PuH2Br in R-3m | r2SCAN+rVV10 | Pu spin moment magnitude (with SOC): 4.03 μB
VHfTe4 in P2/m | r2SCAN+rVV10 | V spin moment magnitude (with SOC): 1.81 μB | total spin magnetic moment with spin-orbit coupling: 1.56 μB per formula unit
M-type GdTaO4 in C2/c | r2SCAN | Gd spin moment magnitude (with SOC): 6.84 μB
InZrI6 in C2 | r2SCAN+rVV10 | In spin moment magnitude (with SOC): 0.18 μB | Zr spin moment magnitude (with SOC): 0.23 μB